formula & method & remark & metal gate effective work function [eV] \\
\hline
Pt3Ir in contact with Al2O3 & DFT (r2SCAN) & a learned potential made the glass; this method failed a lab check: effective work function on HfO₂ & 5.335 \\
crystalline W3ScN4 in contact with ZrO2, interfacial oxygen 7 nm⁻² & DFT (r2SCAN) & a learned potential made the glass; this method failed its lab check & 4.615 \\
crystalline Zr3TiN4 in contact with ZrO2, interfacial oxygen 4.5 nm⁻² & DFT (r2SCAN) & a learned potential made the glass; this method failed its lab check & 4.116 \\
largely disordered MoTl in contact with HfO2, interfacial oxygen 4.5 nm⁻² & DFT (r2SCAN) & a learned potential made the glass; this method failed its lab check & 4.541 \\